Simulation summary

O vacancy in the vicinity of the a-Al2O3/a-ZrO2 interface, at a depth of 4.2 Å in amorphous ZrO2 from interface 1, 3-fold coordinated by Zr by HISS (remark: one site in one model; the glass itself may hold the carrier; a nearby site is lower; a lower state of another sort isn't counted; a lower structure may be missing; the same calculation in HSE06 missed its lab check) → transition level above valence band of amorphous ZrO2 (+2/+1) 4.86 eV